Mg3Zn4Se7 (No. 160), S incorporated on the Se sublattice (site 7 of 7), 1 out of 21
functional: r2SCAN
ΔE_sub: -0.44 eV

Ti3Ta2Ge3 (No. 193), neutral vacancy on the Ti sublattice, 32-atom cell, μi = μi(pure element)
functional: PBEsol
E_form: 2.67 eV

LiBS2 (I-42d)
functional: MACE-MPA-0 (machine-learned potential)
ΔEf: -0.82 eV/atom

cubic MgO2, Ni incorporated on the Mg sublattice, 1 out of 16
functional: r2SCAN+rVV10
ΔE_sub: 3.50 eV

WAlO4 (P21/c), (010) surface, 9.0 Å film
functional: PBEsol
E_vac − EF: 4.68 eV

La2BiO2 (I4/mmm), Sc substituting for Bi, 1 in 5
functional: HSE06
D(E) averaged from about 0.4 eV below to about 0.4 eV above EF: 0.147 states/eV per atom

EuZnCuGa2 (I212121)
functional: PBEsol
density: 7.780 g cm⁻³
avg. NN distance rNN: 2.588 Å
a: 5.903 Å
lattice constant b: 5.911 Å
length of lattice vector c: 20.57 Å
mean separation ⟨d⟩ between copper and its 4 closest neighbors: 2.460 Å

ordered W0.25Mo0.75 (No. 225), Fe incorporated on the Mo sublattice (next to 8 Mo), 1 out of 24
functional: r2SCAN
remark: doubtful: the moment doesn't fit the electron count, so bands are partly filled on this k-mesh
net spin magnetisation per cell: 3.631 μB
maximum site-projected spin moment: 3.090 μB

Mg2Au3Bi (No. 123), (101) surface, 12.7 Å thick film
functional: PBEsol
surface energy per unit area: 0.98 J m-2

Hf2Zr2C3O (R-3m), N substituting for O, 1 in 4
functional: PBEsol
ΔE_sub: 1.47 eV

YAuSi (P-6m2), (11-20) surface, 4.3 Å film
functional: MS1
theoretical energy gap: 0.00 eV

SrMgLaIn, (110) film, about 14 Å thick
functional: HSE06
E_vac − EF: 3.19 eV

Co2Pt (No. 12)
functional: PBEsol+SOC
D(E) averaged from about 0.2 eV below to about 0.2 eV above EF: 1.156 states/eV per atom
maximum site-projected spin moment: 1.712 μB
maximum absolute m_orb over all atomic sites: 0.080 μB

ZrIrPtZn (I-4m2), (100) surface, 10.2 Å film
functional: LDA
D(E) averaged from about 0.2 eV below to about 0.2 eV above EF: 0.608 states/eV per atom

RuCoNi2 (R-3m), (10-10) surface, 5.1 Å film
functional: PBEsol
magnetic moment per atom: 0.77 μB/atom

Ca2FeO3Br (No. 129), two-dimensional (2D) nanosheet, 1-layer
functional: BEEF-vdW
remark: not the ground state
E_vac − EF: 5.33 eV